DFT results

We ran r2SCAN meta-GGA on PtNiCuAl3 (P4mm) and found that its volume is 13.0 Å³/atom.
We ran rev-vdW-DF2 on a Ga dopant on a W site (Ga_{W}) in WTaSe3Te (P3m1) (1 in 4) and found that its a-axis length is 3.485 angstrom, its lattice parameter c is 13.16 angstrom, its avg. dopant–NN distance (6 neighbors) is 2.757 angstrom and its relative variation of the volume per atom is 2.765 %.
We ran GGA-PBE on the (101) surface of La2BiO2 (I4/mmm) (7.7 Å film) and found that its work function Φ is 1.73 eV.
We ran GGA-PBEsol on ordered Zr0.2Ti0.8N (Immm) and found that its mean density of states in a window of roughly ±0.2 eV centred on E_F is 0.410 states/eV per atom.
When neutral Se on the Pb site (Se_{Pb}) in Sn3PbSe4 (Pm-3m) (32-atom cell, from the pure elements) is calculated with GGA-PBE (remark: doubtful: it includes the strain energy of another functional's geometry), the defect formation enthalpy ΔH_f is 2.30 eV.
We ran GGA-PBEsol on In substituting for Al (11-fold site) in Sc3Ta3Al2N2 (Amm2) (1 in 6) and found that its mean density of states in a window of roughly ±0.4 eV centred on E_F is 0.545 states/eV per atom.
When MnNi4 (I4/mmm) is calculated with vdW-DF (remark: doubtful: it includes the strain energy of another functional's geometry), the enthalpy of formation is 0.11 eV/atom.
We ran DFT-LDA on the neutral N vacancy (V_{N}) in ordered In0.5Al0.5N (I-42d) (32-atom cell, from the pure elements) and found that its defect formation enthalpy ΔH_f is 3.71 eV.
We ran GGA-PBEsol on a Cd dopant on a Sn site (Cd_{Sn}) in Au2In3Sn (R3m) (1 in 4) and found that its ΔE_sub is 0.00 eV.
We ran GGA-PBE on the (11-20) surface of WC-type NbN (P-6m2) (7.3 Å film) and found that its mean density of states in a window of roughly ±0.2 eV centred on E_F is 0.557 states/eV per atom.
When neutral Bi on the Sb site (Bi_{Sb}) in BiSbN2F2 (C2/c) (24-atom cell) is calculated with HSE06@PBE, the calculated widest band gap in the vicinity of the Fermi level is 1.866 eV and the calculated highest occupied to lowest unoccupied eigenvalue gap is 1.866 eV.
When Sc substituting for Zr (site 1 of 2) in ZrSiC2 (P3m1) (1 in 8) is calculated with r2SCAN meta-GGA, the ΔE_sub is 0.95 eV.